DFT results

Os2LaSi2 (space group I4/mmm, tetragonal), monocrystalline with (101) top facet, current flow along [010], zero surface specularity by r2SCAN + a Boltzmann size-effect model (remark: not checked against measurements; its bulk resistivity comes from a calculation that missed its lab check) → 295 K resistivity of a square nanowire, 5 nm × 5 nm cross-section 80.3 μΩ·cm, 295 K resistivity of a square nanowire, 10 nm × 10 nm cross-section 53.1 μΩ·cm, 295 K resistivity of a square nanowire, 20 nm × 20 nm cross-section 39.3 μΩ·cm
niobium monosulfide (space group P-6m2, hexagonal), orientation-averaged, single crystal, diffuse surface scattering (p = 0) by RPBE + a Boltzmann size-effect model (remark: not checked against measurements; its bulk resistivity comes from a calculation that missed its lab check) → 295 K resistivity of a square nanowire, 5 nm × 5 nm cross-section 38.0 μΩ·cm, 295 K resistivity of a square nanowire, 10 nm × 10 nm cross-section 29.3 μΩ·cm, 295 K resistivity of a square nanowire, 20 nm × 20 nm cross-section 25.2 μΩ·cm, 295 K resistivity of a square nanowire, 50 nm × 50 nm cross-section 22.9 μΩ·cm
Ti3B4 (space group Immm), averaged over orientations, single crystal with fully diffuse surfaces by RPBE + a Boltzmann size-effect model (remark: not checked against measurements; its bulk resistivity comes from a calculation that missed its lab check) → 295 K resistivity of a square nanowire, 5 nm × 5 nm cross-section 50.2 μΩ·cm, 295 K resistivity of a square nanowire, 10 nm × 10 nm cross-section 32.8 μΩ·cm, 295 K resistivity of a square nanowire, 20 nm × 20 nm cross-section 24.0 μΩ·cm, 295 K resistivity of a square nanowire, 50 nm × 50 nm cross-section 18.8 μΩ·cm
InPdLi2 (space group F-43m, cubic), orientation-averaged, single crystal, diffuse surface scattering (p = 0) by r2SCAN + a Boltzmann size-effect model (remark: not checked against measurements; its bulk resistivity comes from a calculation that missed its lab check) → 295 K resistivity of a square nanowire, 5 nm × 5 nm cross-section 25.7 μΩ·cm, 295 K resistivity of a square nanowire, 10 nm × 10 nm cross-section 16.9 μΩ·cm, 295 K resistivity of a square nanowire, 20 nm × 20 nm cross-section 12.5 μΩ·cm, 295 K resistivity of a square nanowire, 50 nm × 50 nm cross-section 9.84 μΩ·cm
scandium monogermanide (space group Cmcm, orthorhombic), (100) single crystal, in-plane transport perpendicular to [001], fully diffuse surface scattering (p = 0) by r2SCAN + a Boltzmann size-effect model (remark: not checked against measurements; its bulk resistivity comes from a calculation that missed its lab check) → 295 K resistivity of a square nanowire, 5 nm × 5 nm cross-section 111 μΩ·cm, 295 K resistivity of a square nanowire, 10 nm × 10 nm cross-section 69.7 μΩ·cm, 295 K resistivity of a square nanowire, 20 nm × 20 nm cross-section 49.8 μΩ·cm
CaCu2Si2 (space group I4/mmm), (101) top surface, current along [010], single crystal with fully diffuse surfaces by r2SCAN + a Boltzmann size-effect model (remark: not checked against measurements; its bulk resistivity comes from a calculation that missed its lab check) → 295 K resistivity of a square nanowire, 5 nm × 5 nm cross-section 40.3 μΩ·cm, 295 K resistivity of a square nanowire, 10 nm × 10 nm cross-section 24.6 μΩ·cm, 295 K resistivity of a square nanowire, 20 nm × 20 nm cross-section 16.7 μΩ·cm
Pt5Ca (space group P6/mmm, hexagonal), monocrystalline with (0001) top facet, current flow along [11-20], zero surface specularity by r2SCAN + a Boltzmann size-effect model (remark: not checked against measurements; its bulk resistivity comes from a calculation that missed its lab check) → 295 K resistivity of a square nanowire, 5 nm × 5 nm cross-section 43.5 μΩ·cm, 295 K resistivity of a square nanowire, 10 nm × 10 nm cross-section 32.0 μΩ·cm, 295 K resistivity of a square nanowire, 20 nm × 20 nm cross-section 26.1 μΩ·cm
Al2NiSc (space group Cmcm), (110) top surface, current in that plane and perpendicular to [1-10], single crystal with fully diffuse surfaces by r2SCAN + a Boltzmann size-effect model (remark: not checked against measurements; its bulk resistivity comes from a calculation that missed its lab check) → 295 K resistivity of a square nanowire, 5 nm × 5 nm cross-section 69.7 μΩ·cm, 295 K resistivity of a square nanowire, 10 nm × 10 nm cross-section 48.1 μΩ·cm, 295 K resistivity of a square nanowire, 20 nm × 20 nm cross-section 36.5 μΩ·cm
Co2CaSi2 (space group I4/mmm, tetragonal), monocrystalline with (100) top facet, current flow along [010], zero surface specularity by r2SCAN + a Boltzmann size-effect model (remark: not checked against measurements; its bulk resistivity comes from a calculation that missed its lab check) → 295 K resistivity of a square nanowire, 5 nm × 5 nm cross-section 59.2 μΩ·cm, 295 K resistivity of a square nanowire, 10 nm × 10 nm cross-section 36.2 μΩ·cm, 295 K resistivity of a square nanowire, 20 nm × 20 nm cross-section 24.6 μΩ·cm
D023 zirconium trialuminide (space group I4/mmm, tetragonal), upper face (001), I parallel to the (001) plane and ⊥ [100], single grain, diffuse surfaces (p = 0), ZrAl3-type (D0_23) by r2SCAN + a Boltzmann size-effect model (remark: not checked against measurements; its bulk resistivity comes from a calculation that missed its lab check) → 295 K resistivity of a square nanowire, 5 nm × 5 nm cross-section 40.0 μΩ·cm, 295 K resistivity of a square nanowire, 10 nm × 10 nm cross-section 24.1 μΩ·cm, 295 K resistivity of a square nanowire, 20 nm × 20 nm cross-section 16.0 μΩ·cm
Ni2SrGe (space group P6_3/mmc, hexagonal), (10-11) single crystal, in-plane transport perpendicular to [-12-10], fully diffuse surface scattering (p = 0) by r2SCAN + a Boltzmann size-effect model (remark: not checked against measurements; its bulk resistivity comes from a calculation that missed its lab check) → 295 K resistivity of a square nanowire, 5 nm × 5 nm cross-section 391 μΩ·cm, 295 K resistivity of a square nanowire, 10 nm × 10 nm cross-section 229 μΩ·cm, 295 K resistivity of a square nanowire, 20 nm × 20 nm cross-section 151 μΩ·cm
theta-tantalum nitride, monocrystalline with (10-10) top facet, current flow along [0001], zero surface specularity by r2SCAN + a Boltzmann size-effect model (remark: not checked against measurements; its bulk resistivity comes from a calculation that missed its lab check) → 295 K resistivity of a square nanowire, 5 nm × 5 nm cross-section 867 μΩ·cm, 295 K resistivity of a square nanowire, 10 nm × 10 nm cross-section 471 μΩ·cm, 295 K resistivity of a square nanowire, 20 nm × 20 nm cross-section 268 μΩ·cm
AuCd-type PtMo, (110) single crystal, in-plane transport perpendicular to [001], fully diffuse surface scattering (p = 0) by r2SCAN + a Boltzmann size-effect model (remark: not checked against measurements; its bulk resistivity comes from a calculation that missed its lab check) → 295 K resistivity of a square nanowire, 5 nm × 5 nm cross-section 32.0 μΩ·cm, 295 K resistivity of a square nanowire, 10 nm × 10 nm cross-section 23.4 μΩ·cm, 295 K resistivity of a square nanowire, 20 nm × 20 nm cross-section 19.2 μΩ·cm
Ta3Be2 (space group P4/mbm), (100) top surface, current along [001], single crystal with fully diffuse surfaces by r2SCAN + a Boltzmann size-effect model (remark: not checked against measurements; its bulk resistivity comes from a calculation that missed its lab check; the phonons aren't converged) → 295 K resistivity of a square nanowire, 5 nm × 5 nm cross-section 31.2 μΩ·cm, 295 K resistivity of a square nanowire, 10 nm × 10 nm cross-section 26.2 μΩ·cm, 295 K resistivity of a square nanowire, 20 nm × 20 nm cross-section 23.7 μΩ·cm
C49 titanium disilicide (space group Cmcm, orthorhombic), (111) single crystal, in-plane transport perpendicular to [10-1], fully diffuse surface scattering (p = 0) by r2SCAN + a Boltzmann size-effect model (remark: not checked against measurements; its bulk resistivity comes from a calculation that missed its lab check) → 295 K resistivity of a square nanowire, 5 nm × 5 nm cross-section 133 μΩ·cm, 295 K resistivity of a square nanowire, 10 nm × 10 nm cross-section 84.8 μΩ·cm, 295 K resistivity of a square nanowire, 20 nm × 20 nm cross-section 60.1 μΩ·cm
rock-salt TiN (space group Fm-3m), (110) top surface, current in that plane and perpendicular to [1-10], single crystal with fully diffuse surfaces by r2SCAN + a Boltzmann size-effect model (remark: not checked against measurements; its bulk resistivity comes from a calculation that missed its lab check) → 295 K resistivity of a square nanowire, 5 nm × 5 nm cross-section 23.8 μΩ·cm, 295 K resistivity of a square nanowire, 10 nm × 10 nm cross-section 20.1 μΩ·cm, 295 K resistivity of a square nanowire, 20 nm × 20 nm cross-section 18.2 μΩ·cm
L21 AlHfCu2, (001) single crystal, in-plane transport perpendicular to [110], fully diffuse surface scattering (p = 0) by r2SCAN + a Boltzmann size-effect model (remark: not checked against measurements; its bulk resistivity comes from a calculation that missed its lab check) → 295 K resistivity of a square nanowire, 5 nm × 5 nm cross-section 39.0 μΩ·cm, 295 K resistivity of a square nanowire, 10 nm × 10 nm cross-section 25.1 μΩ·cm, 295 K resistivity of a square nanowire, 20 nm × 20 nm cross-section 18.5 μΩ·cm
HfRuP (space group P-62m), averaged over orientations, single crystal with fully diffuse surfaces by RPBE + a Boltzmann size-effect model (remark: not checked against measurements; its bulk resistivity comes from a calculation that missed its lab check; the phonons aren't converged; the lattice has imaginary phonons at 295 K in one or more functionals; the mean free path is too short for Boltzmann transport to be reliable) → 295 K resistivity of a square nanowire, 5 nm × 5 nm cross-section 559 μΩ·cm, 295 K resistivity of a square nanowire, 10 nm × 10 nm cross-section 528 μΩ·cm, 295 K resistivity of a square nanowire, 20 nm × 20 nm cross-section 513 μΩ·cm, 295 K resistivity of a square nanowire, 50 nm × 50 nm cross-section 504 μΩ·cm
Pd5Sr (space group P6/mmm, hexagonal), (10-10) single crystal, in-plane transport perpendicular to [0001], fully diffuse surface scattering (p = 0) by r2SCAN + a Boltzmann size-effect model (remark: not checked against measurements; its bulk resistivity comes from a calculation that missed its lab check) → 295 K resistivity of a square nanowire, 5 nm × 5 nm cross-section 45.3 μΩ·cm, 295 K resistivity of a square nanowire, 10 nm × 10 nm cross-section 33.6 μΩ·cm, 295 K resistivity of a square nanowire, 20 nm × 20 nm cross-section 27.6 μΩ·cm
W (space group Im-3m), (111) top surface, current in that plane and perpendicular to [10-1], single crystal with fully diffuse surfaces by r2SCAN + a Boltzmann size-effect model (remark: not checked against measurements) → 295 K resistivity of a square nanowire, 5 nm × 5 nm cross-section 21.7 μΩ·cm, 295 K resistivity of a square nanowire, 10 nm × 10 nm cross-section 13.2 μΩ·cm, 295 K resistivity of a square nanowire, 20 nm × 20 nm cross-section 8.95 μΩ·cm
D019 Al3Y (space group P63/mmc), (0001) top surface, current in that plane and perpendicular to [11-20], single crystal with fully diffuse surfaces by r2SCAN + a Boltzmann size-effect model (remark: not checked against measurements; its bulk resistivity comes from a calculation that missed its lab check) → 295 K resistivity of a square nanowire, 5 nm × 5 nm cross-section 83.2 μΩ·cm, 295 K resistivity of a square nanowire, 10 nm × 10 nm cross-section 52.0 μΩ·cm, 295 K resistivity of a square nanowire, 20 nm × 20 nm cross-section 36.6 μΩ·cm
Ni2CaGe2 (space group I4/mmm, tetragonal), (101) single crystal, in-plane transport perpendicular to [010], fully diffuse surface scattering (p = 0) by r2SCAN + a Boltzmann size-effect model (remark: not checked against measurements; its bulk resistivity comes from a calculation that missed its lab check) → 295 K resistivity of a square nanowire, 5 nm × 5 nm cross-section 37.2 μΩ·cm, 295 K resistivity of a square nanowire, 10 nm × 10 nm cross-section 26.4 μΩ·cm, 295 K resistivity of a square nanowire, 20 nm × 20 nm cross-section 21.2 μΩ·cm
orthorhombic palladium monosilicide, orientation-averaged, single crystal, diffuse surface scattering (p = 0) by r2SCAN with spin–orbit coupling + a Boltzmann size-effect model (remark: not checked against measurements; its bulk resistivity comes from a calculation that missed its lab check) → 295 K resistivity of a square nanowire, 5 nm × 5 nm cross-section 44.1 μΩ·cm, 295 K resistivity of a square nanowire, 10 nm × 10 nm cross-section 29.5 μΩ·cm, 295 K resistivity of a square nanowire, 20 nm × 20 nm cross-section 22.1 μΩ·cm, 295 K resistivity of a square nanowire, 50 nm × 50 nm cross-section 17.9 μΩ·cm
Cu4MgY (space group F-43m, cubic), monocrystalline with (001) top facet, current flow along [110], zero surface specularity by r2SCAN + a Boltzmann size-effect model (remark: not checked against measurements; its bulk resistivity comes from a calculation that missed its lab check) → 295 K resistivity of a square nanowire, 5 nm × 5 nm cross-section 37.3 μΩ·cm, 295 K resistivity of a square nanowire, 10 nm × 10 nm cross-section 25.1 μΩ·cm, 295 K resistivity of a square nanowire, 20 nm × 20 nm cross-section 19.1 μΩ·cm
YRh2Si2 (space group I4/mmm), (001) top surface, current in that plane and perpendicular to [100], single crystal with fully diffuse surfaces by r2SCAN + a Boltzmann size-effect model (remark: not checked against measurements; its bulk resistivity comes from a calculation that missed its lab check) → 295 K resistivity of a square nanowire, 5 nm × 5 nm cross-section 70.5 μΩ·cm, 295 K resistivity of a square nanowire, 10 nm × 10 nm cross-section 48.4 μΩ·cm, 295 K resistivity of a square nanowire, 20 nm × 20 nm cross-section 36.7 μΩ·cm
beta-tungsten monoboride, orientation-averaged, single crystal, diffuse surface scattering (p = 0) by RPBE + a Boltzmann size-effect model (remark: not checked against measurements; its bulk resistivity comes from a calculation that missed its lab check) → 295 K resistivity of a square nanowire, 5 nm × 5 nm cross-section 30.0 μΩ·cm, 295 K resistivity of a square nanowire, 10 nm × 10 nm cross-section 22.3 μΩ·cm, 295 K resistivity of a square nanowire, 20 nm × 20 nm cross-section 18.5 μΩ·cm, 295 K resistivity of a square nanowire, 50 nm × 50 nm cross-section 16.4 μΩ·cm
L10 CdPd, (101) single crystal, in-plane transport perpendicular to [010], fully diffuse surface scattering (p = 0) by r2SCAN + a Boltzmann size-effect model (remark: not checked against measurements; its bulk resistivity comes from a calculation that missed its lab check) → 295 K resistivity of a square nanowire, 5 nm × 5 nm cross-section 26.7 μΩ·cm, 295 K resistivity of a square nanowire, 10 nm × 10 nm cross-section 14.8 μΩ·cm, 295 K resistivity of a square nanowire, 20 nm × 20 nm cross-section 8.73 μΩ·cm
AuCu3-type lanthanum tristannide, (110) single crystal, in-plane transport perpendicular to [001], fully diffuse surface scattering (p = 0) by r2SCAN + a Boltzmann size-effect model (remark: not checked against measurements; its bulk resistivity comes from a calculation that missed its lab check; the lattice has imaginary phonons at 295 K in one or more functionals) → 295 K resistivity of a square nanowire, 5 nm × 5 nm cross-section 44.4 μΩ·cm, 295 K resistivity of a square nanowire, 10 nm × 10 nm cross-section 35.3 μΩ·cm, 295 K resistivity of a square nanowire, 20 nm × 20 nm cross-section 30.9 μΩ·cm
B19 IrMo, monocrystalline with (001) top facet, current flow along [010], zero surface specularity by r2SCAN + a Boltzmann size-effect model (remark: not checked against measurements; its bulk resistivity comes from a calculation that missed its lab check; the phonons aren't converged) → 295 K resistivity of a square nanowire, 5 nm × 5 nm cross-section 21.2 μΩ·cm, 295 K resistivity of a square nanowire, 10 nm × 10 nm cross-section 16.7 μΩ·cm, 295 K resistivity of a square nanowire, 20 nm × 20 nm cross-section 14.1 μΩ·cm
copper, (001) single crystal, in-plane transport perpendicular to [110], fully diffuse surface scattering (p = 0) by r2SCAN + a Boltzmann size-effect model (remark: not checked against measurements) → 295 K resistivity of a square nanowire, 5 nm × 5 nm cross-section 10.8 μΩ·cm, 295 K resistivity of a square nanowire, 10 nm × 10 nm cross-section 6.51 μΩ·cm, 295 K resistivity of a square nanowire, 20 nm × 20 nm cross-section 4.23 μΩ·cm
A15 Mo3Al (space group Pm-3n), (111) top surface, current along [10-1], single crystal with fully diffuse surfaces by r2SCAN + a Boltzmann size-effect model (remark: not checked against measurements; its bulk resistivity comes from a calculation that missed its lab check) → 295 K resistivity of a square nanowire, 5 nm × 5 nm cross-section 48.3 μΩ·cm, 295 K resistivity of a square nanowire, 10 nm × 10 nm cross-section 34.5 μΩ·cm, 295 K resistivity of a square nanowire, 20 nm × 20 nm cross-section 27.5 μΩ·cm
B2 ReTi, monocrystalline with (001) top facet, current flow along [100], zero surface specularity by r2SCAN + a Boltzmann size-effect model (remark: not checked against measurements; its bulk resistivity comes from a calculation that missed its lab check) → 295 K resistivity of a square nanowire, 5 nm × 5 nm cross-section 19.3 μΩ·cm, 295 K resistivity of a square nanowire, 10 nm × 10 nm cross-section 12.8 μΩ·cm, 295 K resistivity of a square nanowire, 20 nm × 20 nm cross-section 9.53 μΩ·cm